| crystal | system | theory | remark | result |
|---|---|---|---|---|
| the reaction SiClI3* → SiI3* + Cl* on Si-terminated tetragonal MoSi2(112) | - | harmonic transition-state theory on optB88-vdW//rev-vdW-DF2 | the same calculation in rev-vdW-DF2 missed its lab check on barriers; an adsorbate has partly split; the barrier may be far too high, as the path may not begin at the reactant's lowest pose; DFT didn't follow the whole path; an earlier saddle may be higher | log10 of the forward rate constant in s⁻¹ (200 °C) 3.5; log10 of the forward rate constant in s⁻¹ (300 °C) 5.0; log10 of the forward rate constant in s⁻¹ (400 °C) 6.0 |
| an isolated pair of neutral Zr and Xe atoms | lowest electronic state found, spin-unrestricted | scalar-relativistic r2SCAN | - | expectation value of S² (2.4 Å apart) 6.01; expectation value of S² (2.6 Å apart) 6.01; expectation value of S² (2.8 Å apart) 6.00; expectation value of S² (3 Å apart) 6.00; expectation value of S² (3.25 Å apart) 6.00 |